Simulation summary

aqueous [Cu(C2H4NO2)(H2O)], distorted T-shaped, singlet, ligand bound by 1 O on N and 1 carbonyl O, protonated at amide N; ligand, in any protonation state: acetohydroxamate by B3LYP-D4/C-PCM with no outer waters → bond length from Cu to the ligand's O on N 1.932 Å, interatomic distance between Cu and the ligand's carbonyl O 2.256 Å, Cu–O(H2O) bond length 1.959 Å
wet-chemical oxidation of silicon by an aqueous HCl/H2O2 mixture as modeled at the Si-Si bond of the SiH2F-SiH3 cluster, 3 extra explicit H2O, preassociated etchant at 1 mol/L, concerted oxidation by PBE0-D3(BJ)/SMD//B3LYP-D4 (remark: this method missed its lab check) → free energy of activation ΔG_act (25 °C, max. rise from reactants or any prior minimum) 84.6 kJ/mol, log10 of the Eyring rate constant per bond (s⁻¹) at 25 °C and 1 M preassociated etchant -2.0
reaction Pt(CH3)2(cod)* + H* → Pt(CH3)(cod)* + CH4* on Pt(111), cod: 1,5-cyclooctadiene by RPBE//rev-vdW-DF2 → barrier height from the separately adsorbed reactants 0.77 eV
non-crystalline In-Zn oxide of metal composition In:Zn = 1:3, Zn atom (bonded to 4 O; 2.67 Å from the defect) at interstitial H (charge -1; as a hydroxyl; nearest metals Zn at 2.5 Å, Zn at 2.6 Å, Zn at 2.7 Å, Zn at 2.7 Å and In at 2.9 Å) by LAK on r2SCAN geometries (remark: such values missed their lab check; a learned potential made the glass; it may ionize in a larger cell; metals trap two of the electrons, and in HSE06 such forms are almost never as stable as charge +1; includes a lasting rearrangement of the glass) → ⁶⁷Zn quadrupole coupling C_Q (eQV_zz/h) 11.2 MHz
NiSi (Pnma, #62), one I atom captured by the Si monovacancy by PBEsol on rescaled r2SCAN geometries (remark: not checked against measurements; the lowest interstitial has a host atom off its site, which may take a high barrier to reach; the small cell strains the interstitial, raising its energy) → base-10 logarithm of the number of vacancies per host atom needed to bind half of the iodine atoms at 100 °C -61.8, base-10 logarithm of the number of vacancies per host atom needed to bind half of the iodine atoms at 400 °C -34.2, base-10 logarithm of the number of vacancies per host atom needed to bind half of the iodine atoms at 800 °C -21.4
the reaction 5 Ti(CH3)2Cp2(g) + 12 SiHCl3(g) → Ti5Si3(s) + 9 SiCl4(g) + 10 CpH(g) + 5 C2H4(g) + 6 H2(g) by rev-vdW-DF2 (remark: this method missed its lab check, putting depositions too far uphill) → reaction energy from total electronic energies 8.30 eV, Gibbs free energy of reaction at 200 °C and 1 bar partial pressure of each gas -0.63 eV, Gibbs free energy of reaction at 300 °C and 1 bar partial pressure of each gas -2.33 eV, Gibbs free energy of reaction at 400 °C and 1 bar partial pressure of each gas -3.98 eV
parallel-aligned MoS2 bilayer undergoing in-plane interlayer translation from AbA BcB to AbA CaC registry, at 2 GPa vertical pressure, sites listed from the bottom up, capitals for anions by optB86b-vdW (remark: not checked against measurements; this method probably binds layers somewhat too strongly) → barrier height along the sliding path 27.33 meV per unit cell, energy barrier per unit area for interlayer sliding 3.158 meV Å⁻²
bare w-ZnO(10-10), ordered monolayer of the phosphonic acid C11H23O3P (R-PO(OH)2 → RPO3H* + H*, R = undec-10-enyl, H* on a surface anion) by optB88-vdW on rev-vdW-DF2 geometries (remark: not checked against measurements; a small difference, which magnifies errors; at one density or more, protons moved, so the layer isn't quite the equation's product) → differential reaction energy per molecule from 2.39 to 2.98 molecules/nm² (negative = favorable) -4.5 eV
diffusion of Zn in the plane of the coincidence interface of Cu(111) with Si-terminated 3C-SiC(111), 13:9 supercell match, relative rotation 13.9°, with the strain (-1.4% and -1.4%) applied to SiC by DFT-PBEsol (remark: the same calculation in r2SCAN missed its lab check; an idealized interface) → Em of the Zn–vacancy complex on Cu sites, ∥ [-101] 0.79 eV, Em of the Zn–vacancy complex on Cu sites, ∥ [1-21] 0.79 eV
polar orthorhombic (Pca21) Hf0.5Zr0.5O2 with Al on 3.12% of the cation sites and P on 3.12% of the cation sites, stress-free, one quasi-random Hf15Zr15AlPO64 cell by DFT (LDA) → orientationally averaged static dielectric constant, clamped cell 23.2, static dielectric constant along the long a axis at fixed strain 19.1, ε22^S (static) 25.0, ε33^S (static, polar axis c) 25.6
CH3CH(CH3)OH adsorbed on the Rh(111) surface with 1.9 preadsorbed acetylacetonate ligands per nm², 1.57 nm² cell, acac: acetylacetonate by optB88-vdW//rev-vdW-DF2 (remark: the same calculation in rev-vdW-DF2 missed its lab check on clean surfaces; the clean surface's cell may differ in width) → change in adsorption energy relative to the clean surface (positive = weaker binding) -0.33 eV
reaction Ti(N(CH3)2)2(NH2)(Cp)* → Ti(HN(CH3)2)(N(CH3)2)Cp(NH)* on N/Ti-terminated TiN(100) by harmonic transition-state theory on r2SCAN+rVV10//rev-vdW-DF2 (remark: the same calculation in rev-vdW-DF2 missed its lab check on barriers; further bonds break past the saddle) → log10 of the forward rate coefficient in s⁻¹ at 200 °C -5.3, log10 of the forward rate coefficient in s⁻¹ at 300 °C -2.2, log10 of the forward rate coefficient in s⁻¹ at 400 °C 0.0, log10 kr (s⁻¹) for the reverse reaction at 300 °C 2.2